- Rh3NiGa2 [P4/mmm]: DFT-PBEsol ΔEf -0.44 eV atom⁻¹